## W monomer on Cu(111) with a quarter of the first-layer atoms replaced by Al
r²SCAN+rVV10 results
remark: functionals disagree on its spin; the added element's arrangement is assumed
ΔEex (exchange with a surface atom): -1.972 eV

## one molybdenum adatom on a 1×1 commensurate copper overlayer two atomic layers thick on Pt(111)
PBEsol results
remark: the adatom is metastable, as it's lower once it enters or rearranges the surface; it's partly embedded in the top layer; functionals disagree on its spin; the added element's arrangement is assumed
ΔEex (exchange with a surface atom): -0.580 eV